Computed values

Task: estimate the r2SCAN+rVV10 result for double perovskite Ba2MnWO6 (space group Fm-3m).
Answer: formation enthalpy -2.86 eV per atom